RbKHgSb (P-3m1) by r2SCAN → V/N 39 A^3/atom
CdHg3S4 (cadmium mercury sulfide) (R3m, No. 160), uniaxially strained by +2.4% along [11-20], zero transverse strain by GAM (remark: doubtful: the gap is so narrow that the bands may be crossed or inverted) → calculated smallest direct gap 0.064 eV
ullmannite-type IrBiSe by PBEsol → hole eff. mass (directional harmonic avg.) 0.342 m_e
Cs2AuBi intermetallic (Cmcm, No. 63) by HSE06 → E_f -0.5 eV/atom
SrPb5Te6 (strontium lead telluride) (C2/m, No. 12), in the SrCa5Te6 lattice by AM05 → calculated band gap E_g 1.1 eV
IrSi4O10 (P4/ncc, No. 130) by vdW-DF2 → V/N 14 A^3/atom
cubic LaFeO3 (Pm-3m, No. 221) by SCAN → calculated band gap E_g 0.0 eV
Hg2Mg3SSe4 (R3m, No. 160) by HSE06 → calculated band gap E_g 1.1 eV
Ti2NbCo4Ge4 (titanium niobium cobalt germanide) (Immm, No. 71), under biaxial strain of +0.75% in the (010) plane by r2SCAN → longest Ti–X distance (X = first-shell neighbor) 2.767 Å, out-of-plane strain normal to (010) -0.598 %
Lu2CuO4 (lutetium copper oxide) (I4/mmm, No. 139), in the Gd2CuO4 lattice by r2SCAN → N(E) within ~0.2 eV of E_F 0.098 states/eV per atom
TiNb11 intermetallic (Immm, No. 71), under 8 GPa pressure by vdW-DF3-opt2 → N(E) within ~0.4 eV of E_F 1.406 states/eV per atom
Cd3Hg2ZnTe6 (cadmium mercury zinc telluride) (Cm, No. 8), under biaxial strain of -3% in the (001) plane by HSE06 → calculated band gap E_g 0.9 eV
Sc4BiS3 (scandium bismuth sulfide) (I4/mmm, No. 139), +1% uniaxial strain parallel to [110] by LDA → calculated band gap E_g 0.0 eV
TiNi2Si6 (titanium nickel silicide) (P-3m1, No. 164), (0001)-plane biaxial strain: -3%, cell clamped out of plane by rev-vdW-DF2 → N(E) within ~0.2 eV of E_F 0.357 states/eV per atom
CrGaF6 (R-3) by HSE06 → calculated band gap E_g 5.3 eV
C7H3F2As (P21/m), at 4 GPa by TASK → average electron effective mass 2.13 m_e